DFT results

r2SCAN gives an O atom (bonded to 2 In and 1 Ga; 3.08 Å from the defect) at an O vacancy holding two H (charge 0; as two H on metals; the missing O was bonded to 1 In, 1 Ga and 1 Zn; nearest metals Ga at 1.7 Å, Zn at 2.1 Å, In at 2.2 Å, Zn at 3.4 Å and Ga at 3.5 Å) in non-crystalline In–Ga–Zn oxide with [In]:[Ga]:[Zn] = 2:1:2 (remark: such values missed their lab check; a learned potential made the glass) a quadrupole coupling C_Q of ¹⁷O of 4.36 MHz and a field-gradient asymmetry η of 0.17. r²SCAN+rVV10 predicts that one Kr atom in SnO2 in non-crystalline form (at one cell's bottleneck, in a ring of 5 Sn and 5 O atoms, centred 1.56 Å from the nearest atom of the undisturbed glass, closest contact Kr to O 2.45 Å) (remark: not checked against measurements; a learned potential made the glass; bonds of the glass change; a lower path may be missing) has a barrier to permeation (highest point of the easiest path through the glass, relative to the free gas) of 5.97 eV, a barrier to diffusion (highest point of the easiest path through the glass, relative to the lowest site) of 3.55 eV and a zero-point correction to the barrier to permeation of 0.03 eV. B3LYP-D4/C-PCM predicts that GeH2(OH)-SeGeH3(aq) (before the bond indicated by the dash is attacked) has a Ge-Se distance (bond to the leaving group) of 2.374 Å. ωB97M-V/SMD//B3LYP-D4 predicts that the reaction of the F⁻ anion with SiF3–OSiH3 (model compound for SiO2) that cleaves the Si–O linkage in water (1 M etchant, no further explicit water, associative path) (remark: this method missed its lab check; with so few waters the separated reactants lie too high, so the etchant seems too reactive) has a Gibbs energy of the reactant complex relative to the separated reactants (25 °C) of 16.3 kJ/mol, a Gibbs energy of the intermediate relative to the separated reactants (adduct, 25 °C) of -114.6 kJ/mol and a Gibbs energy of the product complex relative to the separated reactants (25 °C) of 33.0 kJ/mol. r²SCAN on r²SCAN+rVV10 geometries gives an O atom (in C3H9O4Si; bonded to C and Si; accepting an H bond from O) of the adsorbed product of the step O-SiMe2(OMe)* + O3 → O-SiMe(OMe)(OOOMe)* (earlier: SiMe2(OMe)2 binds at O-H and loses OMe as MeOH) on α-cristobalite SiO2(101) with 4.9 single silanols per nm² (coverage 0.61 per nm²) (remark: the product may have lower forms) a Bader charge of O (ground state) of -1.38 e, a Bader charge of O (with the core hole, counting its charge) of -0.78 e and an adsorbate's gain of Bader electrons with the core hole (which overstates the charge transfer) of 0.10. r2SCAN predicts that the C-H interstitial pair in Co (space group #225) (108-site supercell, C–H distance 2.54 Å, 2 shared host neighbors, C coordinated by 6 Co and H by 6 Co) has a magnetic moment of C of 0.15 μB and a magnetic moment of H of 0.02 μB. RPBE ΔSCF on r²SCAN+rVV10 geometries predicts that a surface N atom (bonded to 5 Ti, and to W of the adsorbate; level with the adsorbate-free surface's top heavy atom) beside intact adsorbed WOCl4 on bare TiN(100) (coverage 0.86 per nm²) (remark: its lab check passed, but had no case like this) has a core-level N 1s binding energy (from the Fermi level, calibrated to one measured line) of 397.73 eV and a core-level N 1s binding-energy shift (relative to the substrate's own line) of 0.51 eV. ωB97M-V/SMD//B3LYP-D4 gives the second transition state for Si–Ge bond cleavage in SiH2(GeH3)-GeH3 (SiGe cluster model) by HF in aqueous solution (1 further explicit water, etchant at 1 mol/L, associative path; at this point: Si-Ge breaks and H transfer) a Si-Ge Wiberg bond order (bond to the leaving group) of 0.42, an intrinsic atomic orbital charge on the central Si of 0.80 e and an intrinsic atomic orbital charge on the leaving Ge of -0.23 e. PBEsol on HSE06 geometries gives scandium on the germanium site (Sc(Ge)) in argutite (GeO2) (charge 0, spin 1/2, about Cs symmetry, nucleus: Sc with 6 O at 1.96 to 2.16 Å, part of the defect, 2.16 Å from the atom with the most spin) (remark: transition-metal guests' couplings missed their lab check) an isotropic ⁴⁵Sc hyperfine coupling a of -5.81 MHz and an axial ⁴⁵Sc hyperfine coupling b (A∥ = a + 2b) of 0.11 MHz. optB88-vdW//rev-vdW-DF2 predicts that the reaction SiH4* → SiH3* + H* on Mo(321) precovered with 6.3 I per nm² (1.11 nm² cell) (remark: the same calculation in rev-vdW-DF2 missed its lab check on clean surfaces' barriers; the clean surface's value is doubtful) has an energy of the transition state less that on the clean surface, both relative to the gas of 1.15 eV. ωB97M-V/SMD//B3LYP-D4 predicts that the first transition state in the aqueous cleavage of the Si-O bond of SiH(CH3)2-OSiH3 (a cluster model of a silylated oxide or low-k film) by OH⁻ (3 further explicit waters, etchant at 1 mol/L, associative path; at this point: Si-O forms) has a Si-O Wiberg bond order (bond to the leaving group) of 0.62, an intrinsic atomic orbital charge on the central Si of 1.38 e, an intrinsic atomic orbital charge on the leaving O of -1.03 e and a Si-O Wiberg bond order (forming bond) of 0.14. HSE06 gives O_i point defect near the interface of a-Hf0.5Zr0.5O2 on a-SiO2 (in a-Hf0.5Zr0.5O2 4.0 Å from interface 1, nearest neighbours 3 Hf + 1 O when q = +2, 1 Hf + 1 Si when q = -2) (remark: one site in one model; a metastable level; the glass itself may hold the carrier; includes a wider rearrangement of the stack; the defect moves or rebonds away from this site; not converged with the cell's size; this method missed its lab check) a transition level above valence band of amorphous SiO2 (+1/0) of 0.80 eV and a transition level below conduction band of amorphous SiO2 (+1/0) of 6.68 eV. r2SCAN predicts that an ordered substitutional alloy with Pd occupying 1/16 of the W sites in W (space group #229) (W15Pd (Pm-3m), neutral cell, [100] uniaxial tension with lateral and shear stresses relaxed) has a true tensile stress (at 15% tensile strain) of 24.7 GPa and a true tensile stress (at 17.5% tensile strain) of 23.7 GPa. rev-vdW-DF2 gives the band of the symmetric C-H stretch of CH3 bonded to C (one mode per cell) at the reacting site after the step ZnEt2 → ZnEt* + Et* on (2×2)-O/Ru(0001), 0.25 ML in hcp hollow sites (slab model with a cell area of 1.0 nm²) (remark: such values missed their lab check in r2SCAN+rVV10; the product may have lower forms) a harmonic wavenumber of 2910 cm-1. HSE06-D3(BJ)//r²SCAN+rVV10 predicts that the etch step (*Ge)2(*GeH)Ge(OH) + HBr(g) → (*Ge)2GeBr(OH) + *GeH2 (HBr breaking the Ge-Ge dimer bond) on slab of Ge(100)-(2×1) with one OH and one H bonded to every dimer, OH lining one side of the row and H the other (at the Ge (initially O 1.80 Å, Ge 2.44/2.45/2.51 Å) where the 2.51 Å bond breaks, 1.28 nm² cell area) (remark: r2SCAN+rVV10 missed its lab check on barriers; a higher saddle may lie on the way; a proton is already shared or passed in the adsorbed state) has an activation barrier (from the adsorbed state) of 1.74 eV. PBEsol ΔSCF on r²SCAN+rVV10 geometries gives a surface Al atom (bonded to 5 O, and to Cl of the adsorbate; 1.6 Å below the adsorbate-free surface's top heavy atom) beside reacted SiMe3Cl (split into C3H9Si (on O) and Cl (on Al)) on hydroxylated α-Al2O3(1-102) (4.1 terminal OH/nm², 4.1 bridging OH/nm²) (adsorbed at an areal density of 0.82/nm²) (remark: its lab check passed, but had no case like this; its calibration, in a metal, may not carry over; other products may be lower) a core-level Al 2p3/2 binding energy (from the vacuum level of the adsorbate-free surface, calibrated to one measured line) of 78.91 eV.